{"compound": "Cu₃Sc₂", "space_group": "No. 139", "method": "HISS", "density of states within about 0.4 eV of the Fermi level [states/eV per atom]": 0.426}
{"compound": "RuRh2Co2", "space_group": "P3m1", "system": "Fe substituting for Co (next to 12 Co), 6.25% Fe", "method": "DFT-PBEsol", "density of states within about 0.4 eV of the Fermi level [states/eV per atom]": 1.269, "spin polarisation near the Fermi level [%]": -6.31, "net spin moment of the cell [μB]": 26.22, "largest spin moment on one atom [μB]": 2.563}
{"compound": "MoRb₂Br₅I", "space_group": "No. 107", "system": "point defect V(Mo)⁰, periodic cell with 36 atoms", "method": "vdW-DF2", "density of states within about 0.4 eV of the Fermi level [states/eV per atom]": 0.379, "spin polarisation near the Fermi level [%]": 86.02, "net spin moment of the cell [μB]": 6, "largest spin moment on one atom [μB]": 1.703}
{"compound": "B₃N₂As", "space_group": "No. 156", "system": "point defect V(As)⁰ (site 1 of 2), periodic cell with 48 atoms", "method": "DFT-PBEsol", "density of states within about 0.4 eV of the Fermi level [states/eV per atom]": 0.126}
{"compound": "Ir₅TiMg₂B₂", "space_group": "No. 127", "system": "point defect N(B), 1 in every 8 substituted", "method": "MS-B86bl", "density of states within about 0.4 eV of the Fermi level [states/eV per atom]": 0.210}
{"compound": "beta′-Mg₉Si₅", "system": "point defect Au(Si) (site 3 of 3), 1 in every 10 substituted", "method": "TM", "density of states within about 0.4 eV of the Fermi level [states/eV per atom]": 0.245}
{"compound": "ordered Mg₂PdGa₀.₅Al₀.₅", "space_group": "No. 187", "system": "point defect Pt(Pd) (next to 3 Al and 8 Mg), 1 in every 8 substituted", "method": "DFT-HSE06", "remark": "doubtful", "density of states within about 0.4 eV of the Fermi level [states/eV per atom]": 0.232}
{"compound": "GeSiC3", "space_group": "Imm2", "method": "DFT (LDA)", "remark": "doubtful: the average over energy may be far from the value at the Fermi level itself, and can even change the other way", "density of states within about 0.4 eV of the Fermi level [states/eV per atom]": 0.093}
{"compound": "ordered Zr₀.₆₂₅Ti₀.₃₇₅N", "space_group": "No. 35", "system": "point defect V(N)⁰ (site 2 of 4), periodic cell with 32 atoms", "method": "r²SCAN+D3(BJ)-ATM", "density of states within about 0.4 eV of the Fermi level [states/eV per atom]": 0.374}
{"compound": "VScO₃", "space_group": "No. 161", "method": "r²SCAN-L", "density of states within about 0.4 eV of the Fermi level [states/eV per atom]": 0.388, "spin polarisation near the Fermi level [%]": 99.94, "largest spin moment on one atom [μB]": 1.808}
{"compound": "Fe5CoPt2", "space_group": "I4/mmm", "system": "neutral Co vacancy, 32-atom cell", "method": "DFT-r2SCAN", "density of states within about 0.4 eV of the Fermi level [states/eV per atom]": 0.788, "spin polarisation near the Fermi level [%]": -66.57, "net spin moment of the cell [μB]": 66.92, "largest spin moment on one atom [μB]": 3.025}
{"compound": "Zr4GaSi", "space_group": "I422", "system": "neutral Zr interstitial, 24-atom cell", "method": "HISS", "density of states within about 0.4 eV of the Fermi level [states/eV per atom]": 0.443}